Calculated properties

We ran transition-state theory on r2SCAN+rVV10 on the reaction Si-Si + H2O → Si-OH + H-Si of one molecule with one Si-Si bond in amorphous Si40O70 (SiOₓ, x = 1.75) (at one 2.35 Å bond picked for a low product and as typical, with the attacked Si bonded to 3 O and 1 Si, and the leaving Si to 3 O and 1 Si at angles of 102°, 103° and 132° to the bond) (remark: not checked against measurements; the glass is a bond-switching model; other bonds change too; no tunnelling or back reaction) and found that its log10(A/s⁻¹) at 25 °C (ZPE term included in A) is 13.4, its log10 of the rate constant in s⁻¹ from the pre-reaction complex at 400 °C is -5.7, its lg r at 400 °C (reaction frequency r per bond in s⁻¹, gas uptake equilibrated at 1 bar) is -8.2, its log10(A/s⁻¹) at 400 °C (ZPE term included in A) is 12.3, its log10 of the rate constant in s⁻¹ from the pre-reaction complex at 900 °C is 1.6 and its lg r at 900 °C (reaction frequency r per bond in s⁻¹, gas uptake equilibrated at 1 bar) is -2.5.